Calculated properties

Formula	Case	Functional	Remark	Initial-state ΔBE(Ga 1s) vs. the Ga mean in the defect-free film [eV]	Change in the atom's initial-state Ga 1s binding energy on introducing the defect [eV]
amorphous indium gallium oxide with an atomic In:Ga ratio of 1:1	Ga atom (bonded to 4 O; 2.98 Å from the defect) at an O vacancy holding two H (charge 0; as two H on metals; the missing O was bonded to 3 Ga; nearest metals Ga at 1.6 Å, Ga at 2.1 Å, Ga at 2.4 Å, In at 3.3 Å and Ga at 3.4 Å)	r2SCAN meta-GGA	not checked against measurements; a learned potential made the glass; includes a lasting rearrangement of the glass; with the core hole its sign may differ	0.32	-0.15